Simulation summary

At the PBEsol+SOC level, Fe2O5 in C2/m (remark: not the ground state) shows a density of states within about 0.2 eV of the Fermi level of 0.843 states/eV per atom, a largest spin moment on one atom of 1.313 μB and a largest orbital moment on one atom, in size of 0.002 μB.